| Formula | Space group | Method | Crystal density [g cm⁻³] | Mean nearest-neighbour distance [angstrom] | Length of lattice vector a [angstrom] | Unit cell dimension c [angstrom] | avg. NN distance at the Hg site (4 neighbors) [angstrom] | measured |
|---|---|---|---|---|---|---|---|---|
| mercury sulfide | P63mc | r²SCAN | 7.382 | 2.570 | 4.199 | 13.71 | 2.571 | HgS (trigonal, red, P3121): density = 8.1 g/cm³ (293 K) |